Computed values

We ran PET-OMat-S (machine-learned potential) on ReTi [#65] (remark: without LO-TO splitting) and found that its highest optical phonon frequency at Γ is 254 cm⁻¹.